Simulation summary

crystal; space group; theory; result; experimental value
ZnNiCr₄S₈; #216; r2SCAN meta-GGA; "other spins edge below the valence band top 0.26 eV; other spins edge above the conduction band bottom 0.38 eV"; -
Rb3Sc2UTe6; C2/m; r²SCAN+rVV10 shifted to the HSE06 gap; "refractive index at 589 nm (perpendicular to the ab plane) 2.48; refractive index at 589 nm (along a) 2.70; refractive index at 589 nm (along b) 2.71"; -
BaPdTe; #109; r²SCAN+rVV10; formation energy -1.35 eV per atom; -
Na₃Cr₃VO₈; #5; r²SCAN+U shifted to the HSE06 gap; "refractive index at long wavelengths 1.98; electronic permittivity 3.93; refractive index at 589 nm 2.04; birefringence at long wavelengths 0.215; birefringence at 589 nm 0.243; Abbe number 24"; -
CaGa₂O(BO₃)₂; #155; r2SCAN meta-GGA; "quadrupole coupling size (Ga) 32.9 MHz; highest NQR line (Ga) 16.4 MHz; field gradient Vzz (B) 2.67 ×10²¹ V/m²; field gradient's asymmetry (B) 0.00; quadrupole coupling size (B) 2.62 MHz; highest NQR line (B) 1.31 MHz"; -
CrHf₂S₄; #12; r2SCAN meta-GGA; "quadrupole coupling size (Hf) 617 MHz; highest NQR line (Hf) 132 MHz"; -
Mg2TiPt3; P4/mmm; r2SCAN meta-GGA; "mean Bader basin volume (Mg) 5.2 Å³; mean Bader basin volume (Ti) 9.4 Å³; mean Bader basin volume (Pt) 24.4 Å³"; -
C₁₂H₁₃NO₄S; #2; r²SCAN+rVV10; "electron density of states mass 3.5 m_e; effective density of conduction states at 300 K 1.7e+20 per cm³; distance to the next conduction band 0.01 eV; hole mass 5.5 m_e; hole density of states mass 5.4 m_e; effective density of valence states at 300 K 3.2e+20 per cm³"; -
Sr₂RhAg; #123; r2SCAN meta-GGA; "mean Bader basin volume (Sr) 19.5 Å³; mean Bader basin volume (Rh) 31.7 Å³; mean Bader basin volume (Ag) 34.0 Å³"; -
Sr₂Zn₃F₁₀; #12; r2SCAN meta-GGA; "electron mass (along b) 0.50 m_e; electron mass (at 11° from the normal to the ab plane) 0.52 m_e; electron mass (at 11° from a) 0.54 m_e"; -
Au5Zn4; Immm; r2SCAN meta-GGA; "mean Bader basin volume (Au) 19.4 Å³; mean Bader basin volume (Zn) 11.7 Å³"; -
BaLaPt₁₀; #47; r2SCAN meta-GGA; "permittivity at 633 nm (ε1) -5.7; permittivity at 633 nm (ε2) 25"; -
CrMn₄Co₃; #123; r2SCAN meta-GGA; "interband ε2 (3 eV) 22; interband ε2 (5 eV) 8.1"; -
Y₅Co₂Pt; #140; r2SCAN meta-GGA; "field gradient Vzz (Co) 4.96 ×10²¹ V/m²; field gradient's asymmetry (Co) 0.53; quadrupole coupling size (Co) 50.3 MHz; highest NQR line (Co) 10.5 MHz"; -
scheelite-type zirconium germanate; -; r2SCAN meta-GGA; "shear modulus 97.6 GPa; Young's modulus 256 GPa; Poisson ratio 0.31; density 6.02 g/cm³; hydrostatic bulk modulus 225 GPa; universal anisotropy index 0.30"; bulk modulus = 238 GPa
Zr₄MnNiP₂; #6; r2SCAN meta-GGA; "plasma frequency 2.28 eV; rms Fermi velocity 2.71 ×10⁵ m/s; resistivity times mean free path 27.8 ×10⁻¹⁶ Ω m²; lowest plasma frequency 1.32 eV; highest plasma frequency 3.02 eV; resistivity times mean free path along best axis 16.9 ×10⁻¹⁶ Ω m²"; -
PdAg₃Zn₄; #53; r2SCAN meta-GGA; "unscreened plasma energy of free electrons 6.60 eV; least unscreened plasma energy over polarisations 6.17 eV; lowest plasmon 9.35 eV; plasmonic quality −ε1/ε2 at 633 nm 1.3; sunlight absorbed by an opaque piece 23 %; daylight through a 10 nm film 32 %"; -
GdIn; #47; r2SCAN meta-GGA; "states at the Fermi level per eV per atom of its element (Gd 5d) 0.72; states at the Fermi level per eV per atom of its element (Gd 4f) 0.043; states at the Fermi level per eV per atom of its element (In 5s) 0.043; states at the Fermi level per eV per atom of its element (In 5p) 0.27"; -
Sr₂LaMg; #99; r2SCAN meta-GGA; site moments (La) 0.36 μB; -
Ti5Pd4Zn; Pmmm; r2SCAN meta-GGA; "electrons per atom (filled shells, Ti 3d) 2.9; band centre from the Fermi level (filled shells, Ti 3d) -1.71 eV; electrons per atom (filled shells, Pd 4d) 9.2; band centre from the Fermi level (filled shells, Pd 4d) -3.83 eV; electrons per atom (filled shells, Zn 3d) 9.9; band centre from the Fermi level (filled shells, Zn 3d) -7.30 eV"; -
Sc5Pt2Ga5; C2/m; r2SCAN meta-GGA; "interband ε2 (0.5 eV) 61; interband ε2 (0.75 eV) 35; interband ε2 (1 eV) 29; interband ε2 (1.25 eV) 28; interband ε2 (1.5 eV) 29; interband ε2 (2 eV) 19"; -
SrPd4In8; I4/mmm; r2SCAN meta-GGA; "electrons per atom (filled shells, Pd 4d) 9.4; band centre from the Fermi level (filled shells, Pd 4d) -3.21 eV; electrons per atom (filled shells, In 5s) 1.1; band centre from the Fermi level (filled shells, In 5s) -5.92 eV; electrons per atom (filled shells, In 5p) 2.1; band centre from the Fermi level (filled shells, In 5p) -3.48 eV"; -
Ti2RuGe2; P4/mbm; r2SCAN meta-GGA; "interband ε2 (0.5 eV) 36; interband ε2 (0.75 eV) 43; interband ε2 (1 eV) 37; interband ε2 (1.25 eV) 32; interband ε2 (1.5 eV) 28; interband ε2 (2 eV) 21"; -
BaCu₃Te₃; #176; r²SCAN+rVV10; "electrons per atom (filled shells, Ba 5p) 6.0; band centre from the Fermi level (filled shells, Ba 5p) -13.32 eV; electrons per atom (filled shells, Cu 3d) 9.8; band centre from the Fermi level (filled shells, Cu 3d) -2.54 eV; electrons per atom (filled shells, Te 5s) 1.8; band centre from the Fermi level (filled shells, Te 5s) -11.26 eV"; -